α-cristobalite SiO2(101) with 4.9 single silanols per nm², Zr atom (in C4H14N3Zr; bonded to 3 N, and to 2 O of the surface) of the adsorbed product of the step O-Zr(NMe2)3* + NH3 → O-Zr(NH2)(NMe2)2* + HNMe2 (earlier: Zr(NMe2)4 binds at O-H and loses NMe2 as HNMe2), coverage 0.61 per nm² | r2SCAN+rVV10 (remark: the product may have lower forms) | shortest Zr-N bond distance: 2.03 Å | longest Zr–N bond: 2.13 Å | smallest r(Zr–O) to a substrate atom: 2.00 Å | Zr-O bond length to surface (max): 2.56 Å | vertical distance above the highest heavy atom of the adsorbate-free surface: 1.4 Å